Calculated properties

Formula & System & Functional & Remark & Result \\
\hline
initially bare TiN(100), after adding 8.4 Cl per nm² & one impact of a neutral 50 eV Ar atom, normal incidence, aimed 0.1 Å from the highest atom (Cl), path passing 0.10 Å from Cl 2.2 Å above the top and 0.10 Å from Ti at the top, slab at 0 K, depth below the host's highest atom (negative above) & r2SCAN molecular dynamics & one trajectory, not a mean & potential energy gain after 0.8 fs -0.02 eV; potential energy gain after 5 fs 0.07 eV; potential energy gain after 9.2 fs 1.16 eV; potential energy gain after 13.5 fs 7.86 eV; potential energy gain after 18.7 fs 25.35 eV; potential energy gain after 20 fs 25.01 eV \\
hydroxylated m-ZrO$_2$(001), 7.5 OH nm⁻² in bridging sites & recoil ejection of H from the surface, single recoil event of 6.695 eV, outermost H knocked outward at 0° to the surface normal, 1 H-O bond to the substrate, 1.07 nm² supercell at 0 K & r2SCAN molecular dynamics & - & potential energy gain after 1.56 fs 1.52 eV; potential energy gain after 3.48 fs 3.68 eV; potential energy gain after 6.55 fs 4.96 eV; potential energy gain after 11.37 fs 5.14 eV; potential energy gain after 16.3 fs 5.20 eV \\
initially bare Cu(110), then modified (added S: 11.2 per nm²) & recoil ejection of S from the surface, kick along the outward normal to the S atom, which has 4 S-Cu bonds to the surface and is outermost, 0.72 nm² cell at 0 K, one trajectory after a recoil of 6.542 eV & r2SCAN molecular dynamics & - & potential energy gain after 8.63 fs 0.80 eV; potential energy gain after 18.4 fs 2.35 eV; potential energy gain after 28.12 fs 3.55 eV; potential energy gain after 42.51 fs 4.50 eV; potential energy gain after 60.71 fs 5.09 eV; potential energy gain after 79.16 fs 5.40 eV \\
rearranged form of fluorinated wurtzite ZnO(10-10), with F & recoil ejection of F from the surface, outermost surface F, 2-fold coordinated to Zn, one run after a 6.042 eV kick straight out along the normal, lateral cell area 1.34 nm², 0 K & r2SCAN molecular dynamics & - & potential energy gain after 7.07 fs 1.02 eV; potential energy gain after 15.2 fs 2.54 eV; potential energy gain after 23.36 fs 3.53 eV; potential energy gain after 35.31 fs 4.27 eV; potential energy gain after 49.54 fs 4.66 eV \\